Calculated properties

Al2AuCu3Zr2 (space group #156) by r2SCAN -> states at Fermi level with spin-orbit coupling 0.39 per eV per atom
AuCuNb2S4 (space group #164) by r2SCAN -> states at Fermi level with spin-orbit coupling 0.01 per eV per atom